Relaxed structures from a DFT study of these cases:
- dicarbonyl(cyclopentadienyl)(ethyl)ruthenium adsorbed on a full inhibitor layer of aniline (bound by aniline → C6H6N* + ½ H2; 4.5 per nm²) on bare TiN(100)
- the reaction RuCpEt(CO)2 → Ru(C5H5)Et(CO)* + CO* (RuCpEt(CO)2 = dicarbonyl(cyclopentadienyl)(ethyl)ruthenium) at a full inhibitor layer of aniline (bound by aniline → C6H6N* + ½ H2; 4.5 per nm²) on bare TiN(100)
- the reaction RuCpEt(CO)2 → Ru(C5H5)(CO)2* + Et* (RuCpEt(CO)2 = dicarbonyl(cyclopentadienyl)(ethyl)ruthenium) at a full inhibitor layer of aniline (bound by aniline → C6H6N* + ½ H2; 4.5 per nm²) on bare TiN(100)
- the reaction [C6H6N]* + RuCpEt(CO)2 → Et* + [C6H6N]Ru(C5H5)(CO)2 (RuCpEt(CO)2 = dicarbonyl(cyclopentadienyl)(ethyl)ruthenium) at a full inhibitor layer of aniline (bound by aniline → C6H6N* + ½ H2; 4.5 per nm²) on bare TiN(100)
- dicarbonyl(cyclopentadienyl)(ethyl)ruthenium adsorbed on a full inhibitor layer of aniline (bound by aniline → C6H6N* + ½ H2; 4.5 per nm²), less one molecule per cell, on bare TiN(100)
- the reaction RuCpEt(CO)2 → Ru(C5H5)(CO)2* + Et* (RuCpEt(CO)2 = dicarbonyl(cyclopentadienyl)(ethyl)ruthenium) at a full inhibitor layer of aniline (bound by aniline → C6H6N* + ½ H2; 4.5 per nm²), less one molecule per cell, on bare TiN(100)
- the reaction RuCpEt(CO)2 → Ru(C5H5)Et(CO)* + CO* (RuCpEt(CO)2 = dicarbonyl(cyclopentadienyl)(ethyl)ruthenium) at a full inhibitor layer of aniline (bound by aniline → C6H6N* + ½ H2; 4.5 per nm²), less one molecule per cell, on bare TiN(100)
- the reaction [C6H6N]* + RuCpEt(CO)2 → [C6H6N]Ru(C5H5)Et(CO)* + CO (RuCpEt(CO)2 = dicarbonyl(cyclopentadienyl)(ethyl)ruthenium) at a full inhibitor layer of aniline (bound by aniline → C6H6N* + ½ H2; 4.5 per nm²), less one molecule per cell, on bare TiN(100)

They can include metastable forms and reference structures, such as a clean host or a free molecule. Learned potentials proposed many of the starting structures, and made any amorphous part.

A slab (C51H52N87O2RuTi80), relaxed in r2SCAN+rVV10 with the first 80 atoms held:
273
Lattice="13.3585 0 0 0 13.3585 0 0 0 30" pbc="T T F"
N 0 0 6
N 6.679 0 6
Ti 4.676 0.668 6
Ti 11.355 0.668 6
N 2.672 1.336 6
N 9.351 1.336 6
Ti 0.668 2.004 6
Ti 7.347 2.004 6
N 5.343 2.672 6
N 12.023 2.672 6
Ti 3.34 3.34 6
Ti 10.019 3.34 6
N 1.336 4.008 6
N 8.015 4.008 6
Ti 6.011 4.676 6
Ti 12.691 4.676 6
N 4.008 5.343 6
N 10.687 5.343 6
Ti 2.004 6.011 6
Ti 8.683 6.011 6
N 0 6.679 6
N 6.679 6.679 6
Ti 4.676 7.347 6
Ti 11.355 7.347 6
N 2.672 8.015 6
N 9.351 8.015 6
Ti 0.668 8.683 6
Ti 7.347 8.683 6
N 5.343 9.351 6
N 12.023 9.351 6
Ti 3.34 10.019 6
Ti 10.019 10.019 6
N 1.336 10.687 6
N 8.015 10.687 6
Ti 6.011 11.355 6
Ti 12.691 11.355 6
N 4.008 12.023 6
N 10.687 12.023 6
Ti 2.004 12.691 6
Ti 8.683 12.691 6
Ti 0 0 8.112
Ti 6.679 0 8.112
N 4.676 0.668 8.112
N 11.355 0.668 8.112
Ti 2.672 1.336 8.112
Ti 9.351 1.336 8.112
N 0.668 2.004 8.112
N 7.347 2.004 8.112
Ti 5.343 2.672 8.112
Ti 12.023 2.672 8.112
N 3.34 3.34 8.112
N 10.019 3.34 8.112
Ti 1.336 4.008 8.112
Ti 8.015 4.008 8.112
N 6.011 4.676 8.112
N 12.691 4.676 8.112
Ti 4.008 5.343 8.112
Ti 10.687 5.343 8.112
N 2.004 6.011 8.112
N 8.683 6.011 8.112
Ti 0 6.679 8.112
Ti 6.679 6.679 8.112
N 4.676 7.347 8.112
N 11.355 7.347 8.112
Ti 2.672 8.015 8.112
Ti 9.351 8.015 8.112
N 0.668 8.683 8.112
N 7.347 8.683 8.112
Ti 5.343 9.351 8.112
Ti 12.023 9.351 8.112
N 3.34 10.019 8.112
N 10.019 10.019 8.112
Ti 1.336 10.687 8.112
Ti 8.015 10.687 8.112
N 6.011 11.355 8.112
N 12.691 11.355 8.112
Ti 4.008 12.023 8.112
Ti 10.687 12.023 8.112
N 2.004 12.691 8.112
N 8.683 12.691 8.112
N 13.354 0.006 10.238
Ti 4.698 0.648 10.206
Ti 11.351 0.65 10.24
N 2.675 1.325 10.234
N 9.357 1.329 10.247
Ti 0.671 2.02 10.207
Ti 7.363 1.993 10.229
N 5.338 2.675 10.23
N 12.015 2.677 10.237
Ti 3.301 3.355 10.223
Ti 9.991 3.355 10.232
Ti 6.06 4.676 10.214
Ti 12.735 4.684 10.233
N 4.007 5.345 10.243
Ti 1.954 6.009 10.229
Ti 8.646 6.007 10.227
Ti 4.709 7.342 10.22
Ti 11.391 7.331 10.239
N 2.679 8.01 10.246
N 9.36 8.01 10.246
Ti 0.673 8.695 10.229
Ti 7.347 8.691 10.239
N 5.337 9.358 10.247
N 12.014 9.352 10.24
Ti 3.318 10.032 10.221
Ti 9.986 10.037 10.226
Ti 12.724 11.346 10.216
Ti 6.049 11.359 10.24
N 4.012 12.019 10.245
N 10.684 12.021 10.243
Ti 1.976 12.667 10.232
Ti 8.645 12.683 10.236
N 6.677 0.001 10.266
N 1.336 4.009 10.255
N 8.02 4.001 10.26
N 10.689 5.345 10.251
N -0.001 6.688 10.264
N 6.679 6.684 10.253
N 1.338 10.683 10.255
N 8.014 10.683 10.262
Ti 2.666 1.336 12.214
Ti 5.334 2.66 12.198
Ti 12.03 2.664 12.213
Ti 4.007 5.347 12.221
Ti 10.686 5.347 12.245
Ti 2.671 8.034 12.234
Ti 9.354 8.023 12.239
Ti 12.033 9.354 12.225
Ti 4 12.021 12.233
Ti -0.001 0.003 12.282
N 4.644 0.669 12.33
Ti 9.372 1.339 12.282
N 0.67 1.994 12.28
N 7.343 2.004 12.282
N 3.344 3.336 12.344
N 10.033 3.341 12.348
N 5.994 4.643 12.308
N 2.026 6.018 12.332
N 4.658 7.345 12.302
N 0.671 8.705 12.311
N 7.349 8.691 12.328
Ti 5.338 9.329 12.263
N 3.352 10.019 12.336
N 10.034 10.005 12.34
N 12.683 11.359 12.302
Ti 10.694 12.017 12.25
N 8.694 12.686 12.327
N 11.361 0.671 12.351
N 12.682 4.661 12.356
N 8.693 6.011 12.361
N 11.358 7.348 12.38
N 5.99 11.375 12.368
N 2.006 12.686 12.374
Ti 6.644 0.012 12.52
Ti 1.361 3.98 12.507
Ti 8.029 3.996 12.485
Ti 6.667 6.677 12.478
Ti 13.353 6.695 12.535
Ti 1.347 10.703 12.562
Ti 8.024 10.687 12.553
N 6.411 6.601 14.42
N 6.752 0.433 14.479
O 13.324 0.4 14.54
H 7.352 1.252 14.523
H 3.787 2.95 14.545
N 1.27 3.879 14.512
N 7.858 3.851 14.506
N 0.249 6.736 14.504
H 8.455 8.144 14.506
H 5.752 9.192 14.505
N 1.229 10.503 14.526
N 8.036 10.779 14.515
H 10.384 12.078 14.485
O 9.582 1.329 14.604
H 10.462 4.465 14.611
H 1.07 6.167 14.703
H 0.814 9.594 14.73
H 12.088 11.498 14.663
H 6.923 3.556 14.782
H 0.345 4.183 14.808
H 6.755 5.72 14.793
H 11.452 8.306 14.792
H 7.839 11.737 14.798
H 2.49 12.852 14.845
H 10.714 10.451 15.033
C 5.11 8.528 15.096
C 11.086 11.476 15.09
C 5.487 7.178 15.245
H 5.129 11.804 15.201
C 12.68 0.557 15.496
C 10.273 1.109 15.517
C 3.345 3.076 15.526
C 8.409 8.594 15.493
C 2.014 3.534 15.614
C 8.573 4.203 15.622
C 9.933 4.569 15.557
C 8.174 9.969 15.616
C 13.111 7.251 15.676
C 11.979 8.084 15.717
H 3.802 10.103 15.729
C 1.466 11.167 15.71
C 6.422 0.066 15.76
C 2.145 12.396 15.766
C 4.094 9.07 15.871
C 5.546 12.363 16.034
C 4.858 6.431 16.259
H 5.146 5.396 16.401
H 8.564 6.704 16.446
C 11.075 11.975 16.513
H 5.103 2.429 16.554
H 11.649 5.318 16.587
C 8.422 7.762 16.597
H 7.673 1.571 16.672
C 4.093 2.809 16.662
C 10.614 5.01 16.68
C 3.463 8.307 16.847
C 6.989 0.749 16.861
Ru 11.456 0.703 16.852
C 1.474 3.653 16.914
C 7.963 4.244 16.898
H 1.243 6.297 16.895
C 0.362 6.927 16.908
C 11.488 8.561 16.923
H 10.614 9.197 16.927
H 0.519 9.659 16.914
C 8.045 10.481 16.925
C 1.038 10.608 16.931
H 2.883 0.627 16.981
H 0.445 3.984 17.011
H 6.92 3.955 16.988
C 3.87 6.99 17.047
H 10.108 11.792 16.975
C 2.356 13.04 16.974
H 7.882 11.544 17.057
H 11.849 11.454 17.077
C 5.243 12.013 17.339
H 2.679 8.741 17.45
H 4.571 11.185 17.526
H 3.406 6.383 17.818
C 3.559 2.985 17.935
C 9.981 5.089 17.917
C 8.242 8.272 17.875
C 2.234 3.402 18.044
C 8.653 4.686 18.015
C 8.07 9.646 18.028
C 13.21 7.39 18.108
C 12.087 8.214 18.129
C 1.283 11.242 18.137
C 6.669 0.398 18.162
H 12.052 3.342 18.247
C 1.939 12.468 18.172
C 5.79 12.707 18.414
C 11.802 2.323 18.487
H 9.577 2.371 18.482
H 0.428 1.31 18.625
C 10.485 1.807 18.625
C 12.713 1.253 18.707
H 8.246 7.611 18.733
H 4.153 2.773 18.816
H 10.515 5.466 18.78
C 10.578 0.423 18.935
C 11.964 0.084 18.991
H 7.109 0.953 18.986
H 1.784 3.534 19.023
H 8.136 4.733 18.968
H 0.344 7.111 19.035
H 7.933 10.075 19.015
H 11.681 8.58 19.065
H 0.96 10.762 19.056
H 2.148 12.962 19.115
H 9.748 13.108 19.083
H 12.376 12.463 19.175
H 5.538 12.427 19.43

A slab (C51H52N87O2RuTi80), relaxed in r2SCAN+rVV10 with the first 80 atoms held:
273
Lattice="13.3585 0 0 0 13.3585 0 0 0 30" pbc="T T F"
N 0 0 6
N 6.679 0 6
Ti 4.676 0.668 6
Ti 11.355 0.668 6
N 2.672 1.336 6
N 9.351 1.336 6
Ti 0.668 2.004 6
Ti 7.347 2.004 6
N 5.343 2.672 6
N 12.023 2.672 6
Ti 3.34 3.34 6
Ti 10.019 3.34 6
N 1.336 4.008 6
N 8.015 4.008 6
Ti 6.011 4.676 6
Ti 12.691 4.676 6
N 4.008 5.343 6
N 10.687 5.343 6
Ti 2.004 6.011 6
Ti 8.683 6.011 6
N 0 6.679 6
N 6.679 6.679 6
Ti 4.676 7.347 6
Ti 11.355 7.347 6
N 2.672 8.015 6
N 9.351 8.015 6
Ti 0.668 8.683 6
Ti 7.347 8.683 6
N 5.343 9.351 6
N 12.023 9.351 6
Ti 3.34 10.019 6
Ti 10.019 10.019 6
N 1.336 10.687 6
N 8.015 10.687 6
Ti 6.011 11.355 6
Ti 12.691 11.355 6
N 4.008 12.023 6
N 10.687 12.023 6
Ti 2.004 12.691 6
Ti 8.683 12.691 6
Ti 0 0 8.112
Ti 6.679 0 8.112
N 4.676 0.668 8.112
N 11.355 0.668 8.112
Ti 2.672 1.336 8.112
Ti 9.351 1.336 8.112
N 0.668 2.004 8.112
N 7.347 2.004 8.112
Ti 5.343 2.672 8.112
Ti 12.023 2.672 8.112
N 3.34 3.34 8.112
N 10.019 3.34 8.112
Ti 1.336 4.008 8.112
Ti 8.015 4.008 8.112
N 6.011 4.676 8.112
N 12.691 4.676 8.112
Ti 4.008 5.343 8.112
Ti 10.687 5.343 8.112
N 2.004 6.011 8.112
N 8.683 6.011 8.112
Ti 0 6.679 8.112
Ti 6.679 6.679 8.112
N 4.676 7.347 8.112
N 11.355 7.347 8.112
Ti 2.672 8.015 8.112
Ti 9.351 8.015 8.112
N 0.668 8.683 8.112
N 7.347 8.683 8.112
Ti 5.343 9.351 8.112
Ti 12.023 9.351 8.112
N 3.34 10.019 8.112
N 10.019 10.019 8.112
Ti 1.336 10.687 8.112
Ti 8.015 10.687 8.112
N 6.011 11.355 8.112
N 12.691 11.355 8.112
Ti 4.008 12.023 8.112
Ti 10.687 12.023 8.112
N 2.004 12.691 8.112
N 8.683 12.691 8.112
N 0 0.009 10.213
Ti 4.695 0.65 10.218
N 2.673 1.327 10.248
N 9.358 1.334 10.246
Ti 0.662 2.004 10.249
Ti 7.343 2.001 10.227
N 5.334 2.677 10.246
Ti 3.308 3.354 10.228
Ti 10 3.356 10.229
Ti 6.051 4.676 10.224
Ti 12.733 4.668 10.235
N 4.007 5.342 10.239
N 10.687 5.344 10.244
Ti 1.962 6.005 10.225
Ti 8.637 6.008 10.22
Ti 4.715 7.325 10.215
Ti 11.384 7.327 10.215
N 2.684 8.009 10.242
N 9.358 8.008 10.237
Ti 0.674 8.688 10.214
Ti 7.352 8.684 10.222
N 5.339 9.358 10.241
N 12.014 9.354 10.229
Ti 3.315 10.038 10.225
Ti 9.983 10.035 10.213
Ti 6.058 11.369 10.229
Ti 12.735 11.365 10.237
N 4.007 12.022 10.249
Ti 8.641 12.688 10.217
N 6.676 0.007 10.26
Ti 11.39 0.67 10.259
N 12.019 2.676 10.257
N 1.34 4.003 10.257
N 8.019 4.002 10.259
N 6.68 6.681 10.255
N 13.357 6.681 10.256
N 1.339 10.684 10.276
N 8.017 10.685 10.252
N 10.687 12.028 10.252
Ti 1.962 12.674 10.262
Ti 9.357 1.341 12.232
Ti 2.68 1.353 12.243
Ti 5.346 2.671 12.232
Ti 4.005 5.354 12.236
Ti 10.683 5.359 12.222
Ti 2.69 8.028 12.22
Ti 9.342 8.024 12.223
Ti 5.369 9.341 12.221
Ti 12.018 9.356 12.204
Ti 3.984 12.014 12.249
Ti 10.672 12.026 12.232
N 4.646 0.668 12.317
N 0.682 2.008 12.328
N 7.342 1.998 12.328
Ti 12.026 2.671 12.325
N 10.022 3.35 12.327
N 6.008 4.66 12.341
N 12.689 4.698 12.337
N 2.023 6.024 12.321
N 8.695 6.035 12.335
N 11.34 7.349 12.346
N 4.673 7.355 12.31
N 0.674 8.671 12.261
N 7.355 8.686 12.296
N 10.03 10.018 12.342
N 12.656 11.324 12.31
N 6.012 11.359 12.335
N 8.694 12.698 12.332
Ti 0.004 13.317 12.348
N 11.321 0.671 12.36
N 3.356 3.333 12.35
N 3.355 10.012 12.364
N 2.031 12.661 12.392
Ti 1.36 3.985 12.54
Ti 8.019 3.99 12.524
Ti 6.656 6.665 12.525
Ti 13.346 6.682 12.494
Ti 8.042 10.676 12.518
Ti 6.648 13.353 12.506
Ti 1.335 10.664 12.611
H 0.409 9.314 14.327
C 13.121 13.173 14.429
N 6.528 0.195 14.491
H 2.31 1.424 14.468
O 11.953 2.797 14.472
N 1.368 3.964 14.505
N 8.226 4.01 14.5
H 4.098 5.576 14.465
N 6.515 6.831 14.475
N 0.108 6.917 14.5
H 9.788 8.624 14.483
N 0.94 10.164 14.507
N 7.991 10.635 14.488
H 5.061 11.321 14.47
H 11.633 5.016 14.647
H 5.778 2.968 14.69
H 7.01 1.037 14.789
H 9.155 4.332 14.761
H 0.928 4.828 14.819
H 0.902 7.497 14.761
H 7.381 11.383 14.806
H 7.385 7.171 14.885
C 4.234 6.362 15.209
H 9.073 12.66 15.198
C 2.313 1.917 15.438
C 11.678 2.152 15.429
C 5.498 6.955 15.387
C 9.312 8.827 15.443
C 5.144 11.795 15.444
O 12.739 13.077 15.513
C 1.755 3.205 15.575
C 6.101 3.537 15.561
C 7.378 4.112 15.581
C 11.854 5.48 15.602
C 12.835 6.484 15.643
C 8.409 9.899 15.562
C 5.897 12.981 15.569
H 8.692 1.946 15.692
C 0.67 10.522 15.816
H 2.254 6.092 15.941
H 12.194 9.391 15.917
H 2.363 11.799 16.02
C 3.202 6.582 16.108
C 9.284 13.184 16.117
H 3.268 0.25 16.371
C 9.061 1.201 16.383
H 10.414 7.284 16.418
H 4.082 10.222 16.42
C 2.81 1.217 16.526
C 12.887 10.022 16.467
C 1.514 11.372 16.533
Ru 11.185 0.91 16.61
H 4.264 3.214 16.58
C 5.247 3.65 16.643
C 5.692 7.685 16.574
C 9.711 8.092 16.55
C 4.622 11.15 16.555
H 10.576 4.171 16.71
C 7.763 4.788 16.755
C 11.277 4.995 16.764
H 8.724 5.289 16.781
H 6.672 8.099 16.766
C 6.028 0.163 16.868
C 1.633 3.696 16.895
C 13.193 6.983 16.912
C 7.951 10.205 16.863
H 6.559 1.097 16.997
H 0.596 7.751 16.971
H 7.272 11.038 16.994
H 1.142 4.649 17.055
C 3.402 7.354 17.247
C 9.783 12.598 17.331
H 10.119 11.579 17.436
H 0.256 1.296 17.543
C 4.669 7.877 17.484
C 9.439 1.472 17.751
C 2.749 1.759 17.804
C 5.643 4.309 17.8
C 6.912 4.878 17.843
C 9.234 8.399 17.82
C 12.651 10.299 17.804
C 4.794 11.677 17.829
C 1.276 11.648 17.868
C 2.136 2.997 17.977
C 11.605 5.533 18.004
H 2.598 7.506 17.958
C 8.359 9.474 17.964
C 5.495 12.874 17.968
C 12.677 1.185 18.083
C 12.573 6.532 18.064
C 9.828 0.221 18.331
H 9.324 2.416 18.261
H 11.776 9.872 18.284
H 4.866 8.449 18.384
H 1.953 12.306 18.4
C 0.176 11.099 18.522
H 12.69 0.201 18.561
H 3.163 1.219 18.646
H 12.566 3.267 18.643
H 4.961 4.397 18.636
H 7.235 5.428 18.721
H 9.555 7.817 18.675
H 4.387 11.167 18.693
H 11.136 5.161 18.906
H 7.982 9.746 18.944
H 2.042 3.425 18.968
H 12.858 6.96 19.019
H 5.63 13.315 18.951
C 12.505 2.283 19.106
H 10.198 0.083 19.335
H 11.547 2.221 19.631
H 0 11.31 19.57
H 13.291 2.235 19.871

A slab (C51H52N87O2RuTi80), relaxed in r2SCAN+rVV10 with the first 80 atoms held:
273
Lattice="13.3585 0 0 0 13.3585 0 0 0 30" pbc="T T F"
N 0 0 6
N 6.679 0 6
Ti 4.676 0.668 6
Ti 11.355 0.668 6
N 2.672 1.336 6
N 9.351 1.336 6
Ti 0.668 2.004 6
Ti 7.347 2.004 6
N 5.343 2.672 6
N 12.023 2.672 6
Ti 3.34 3.34 6
Ti 10.019 3.34 6
N 1.336 4.008 6
N 8.015 4.008 6
Ti 6.011 4.676 6
Ti 12.691 4.676 6
N 4.008 5.343 6
N 10.687 5.343 6
Ti 2.004 6.011 6
Ti 8.683 6.011 6
N 0 6.679 6
N 6.679 6.679 6
Ti 4.676 7.347 6
Ti 11.355 7.347 6
N 2.672 8.015 6
N 9.351 8.015 6
Ti 0.668 8.683 6
Ti 7.347 8.683 6
N 5.343 9.351 6
N 12.023 9.351 6
Ti 3.34 10.019 6
Ti 10.019 10.019 6
N 1.336 10.687 6
N 8.015 10.687 6
Ti 6.011 11.355 6
Ti 12.691 11.355 6
N 4.008 12.023 6
N 10.687 12.023 6
Ti 2.004 12.691 6
Ti 8.683 12.691 6
Ti 0 0 8.112
Ti 6.679 0 8.112
N 4.676 0.668 8.112
N 11.355 0.668 8.112
Ti 2.672 1.336 8.112
Ti 9.351 1.336 8.112
N 0.668 2.004 8.112
N 7.347 2.004 8.112
Ti 5.343 2.672 8.112
Ti 12.023 2.672 8.112
N 3.34 3.34 8.112
N 10.019 3.34 8.112
Ti 1.336 4.008 8.112
Ti 8.015 4.008 8.112
N 6.011 4.676 8.112
N 12.691 4.676 8.112
Ti 4.008 5.343 8.112
Ti 10.687 5.343 8.112
N 2.004 6.011 8.112
N 8.683 6.011 8.112
Ti 0 6.679 8.112
Ti 6.679 6.679 8.112
N 4.676 7.347 8.112
N 11.355 7.347 8.112
Ti 2.672 8.015 8.112
Ti 9.351 8.015 8.112
N 0.668 8.683 8.112
N 7.347 8.683 8.112
Ti 5.343 9.351 8.112
Ti 12.023 9.351 8.112
N 3.34 10.019 8.112
N 10.019 10.019 8.112
Ti 1.336 10.687 8.112
Ti 8.015 10.687 8.112
N 6.011 11.355 8.112
N 12.691 11.355 8.112
Ti 4.008 12.023 8.112
Ti 10.687 12.023 8.112
N 2.004 12.691 8.112
N 8.683 12.691 8.112
N 13.357 0.006 10.215
Ti 4.693 0.655 10.221
N 2.671 1.331 10.241
N 9.358 1.332 10.243
Ti 0.658 2.007 10.247
Ti 7.346 2.004 10.23
N 5.335 2.678 10.243
Ti 3.309 3.354 10.226
Ti 10.003 3.354 10.236
Ti 6.049 4.68 10.225
Ti 12.726 4.67 10.243
N 4.007 5.343 10.239
N 10.686 5.342 10.249
Ti 1.964 6.008 10.22
Ti 8.639 6.004 10.226
Ti 4.711 7.325 10.214
Ti 11.381 7.329 10.217
N 2.683 8.011 10.243
N 9.358 8.005 10.237
Ti 0.669 8.681 10.219
Ti 7.354 8.683 10.222
N 5.339 9.357 10.237
N 12.017 9.352 10.236
Ti 3.309 10.038 10.229
Ti 9.992 10.029 10.213
N 8.02 10.683 10.249
Ti 6.057 11.37 10.223
Ti 12.739 11.353 10.245
N 4.008 12.022 10.241
N 10.692 12.025 10.247
Ti 1.968 12.686 10.24
Ti 8.647 12.684 10.219
N 6.677 0.009 10.257
Ti 11.387 0.671 10.253
N 12.017 2.677 10.267
N 1.336 4.005 10.255
N 8.018 4.002 10.262
N 6.68 6.682 10.258
N 13.356 6.68 10.259
N 1.339 10.682 10.261
Ti 9.356 1.336 12.227
Ti 2.658 1.351 12.246
Ti 5.343 2.67 12.227
Ti 4.005 5.361 12.241
Ti 10.685 5.353 12.231
Ti 2.682 8.024 12.225
Ti 9.336 8.023 12.224
Ti 5.363 9.343 12.214
Ti 12.028 9.344 12.223
Ti 3.986 12.026 12.234
Ti 10.688 12.022 12.227
N 4.646 0.67 12.322
N 0.677 2.006 12.328
N 7.344 1.997 12.341
Ti 12.024 2.651 12.337
N 3.357 3.342 12.328
N 10.022 3.344 12.346
N 6.002 4.662 12.343
N 2.019 6.026 12.315
N 8.692 6.031 12.342
N 11.332 7.345 12.332
N 4.665 7.357 12.306
N 0.673 8.678 12.292
N 7.354 8.689 12.308
N 10.038 10.012 12.331
N 6.012 11.357 12.312
N 2.029 12.686 12.335
N 8.697 12.695 12.331
Ti 0.004 13.33 12.324
N 11.329 0.658 12.367
N 12.687 4.695 12.36
N 3.36 10.014 12.37
N 12.685 11.327 12.36
Ti 1.361 4.003 12.503
Ti 8.009 3.99 12.53
Ti 6.648 6.669 12.529
Ti 13.349 6.684 12.51
Ti 1.328 10.658 12.547
Ti 8.05 10.682 12.497
Ti 6.653 13.348 12.488
H 3.129 1.871 14.255
H 9.632 8.513 14.425
H 5.151 11.205 14.373
N 6.534 0.116 14.489
N 1.393 3.941 14.477
N 8.14 4.06 14.513
H 4.163 5.368 14.456
N 6.448 6.849 14.477
N 0.037 6.99 14.484
N 1.422 10.531 14.541
N 8.054 10.691 14.471
C 0.075 13.298 14.495
O 11.915 2.562 14.58
H 11.694 4.952 14.643
H 12.099 10.228 14.585
H 0.642 7.776 14.711
H 7.001 0.951 14.826
H 5.786 2.786 14.789
H 9.018 4.513 14.759
H 2.388 10.642 14.839
H 7.605 11.545 14.794
H 0.835 4.696 14.87
H 7.274 7.278 14.894
C 2.561 1.921 15.183
H 8.89 1.855 15.189
C 4.2 6.193 15.172
H 9.636 12.572 15.249
C 1.766 3.059 15.447
C 5.404 6.9 15.364
C 9.139 8.714 15.375
C 5.157 11.669 15.352
C 8.366 9.882 15.524
C 5.881 12.866 15.53
C 11.655 2.126 15.646
C 6.079 3.408 15.635
C 7.297 4.105 15.599
C 11.851 5.476 15.581
C 12.757 6.554 15.613
C 12.573 10.305 15.561
O 0.07 13.272 15.626
C 0.61 10.463 15.65
H 3.416 0.102 15.905
H 2.228 5.776 15.866
C 3.132 6.337 16.047
C 9.05 1.227 16.059
C 9.442 13.216 16.093
C 2.835 0.978 16.16
H 10.093 7.053 16.299
H 4.096 10.056 16.256
C 4.582 11.009 16.426
C 5.504 7.672 16.539
C 9.458 7.912 16.456
H 10.708 10.204 16.58
H 10.572 4.172 16.698
C 7.646 4.85 16.744
C 11.244 5.019 16.742
H 8.568 5.419 16.732
H 6.434 8.189 16.736
C 11.776 10.322 16.692
C 5.95 0.022 16.842
H 4.324 2.914 16.75
C 1.376 3.253 16.791
C 5.256 3.46 16.753
C 7.95 10.202 16.837
C 13.009 7.151 16.868
H 0.331 7.994 16.916
C 1.151 10.604 16.945
H 6.47 0.956 17.009
H 0.804 4.142 17.041
H 2.217 10.753 17.046
H 7.36 11.097 16.991
Ru 10.923 1.281 17.081
C 3.239 7.142 17.175
C 8.856 1.691 17.417
C 4.45 7.782 17.426
C 2.4 1.168 17.465
C 9.535 12.853 17.461
H 8.479 2.662 17.7
C 9.025 8.235 17.737
C 4.672 11.525 17.714
C 1.712 2.339 17.774
H 9.885 11.9 17.824
C 5.618 4.2 17.871
C 6.822 4.901 17.853
H 2.407 7.23 17.862
C 8.28 9.398 17.915
C 5.359 12.722 17.905
C 11.508 5.614 17.97
C 12.397 6.687 18.017
C 12.328 10.475 17.959
C 0.349 10.612 18.072
H 2.625 0.434 18.227
C 9.137 0.585 18.273
H 12.515 3.074 18.318
H 4.575 8.385 18.319
H 12.644 1.299 18.398
C 11.953 2.182 18.577
H 9.292 7.604 18.576
H 4.223 11.002 18.551
H 4.959 4.246 18.729
H 7.114 5.511 18.701
H 1.414 2.534 18.797
H 11.695 10.47 18.839
H 11.03 5.246 18.87
H 7.937 9.682 18.905
H 5.434 13.154 18.897
H 12.61 7.179 18.961
H 0.809 10.735 19.047
H 9.084 0.588 19.35
C 11.464 2.227 20.007
H 10.666 2.967 20.118
H 11.072 1.267 20.347
H 12.264 2.52 20.698
